First-principles data

## 1L bismuth oxyiodide on a magnesium(0001) electrode
r2SCAN+rVV10 results
unrelaxed work of separation W_sep: 0.252 J m-2
height of the monolayer above the substrate surface: 3.52 Å
WF of the contact: 3.90 eV
change in vacuum level upon adsorption of the 2D material: 0.308 eV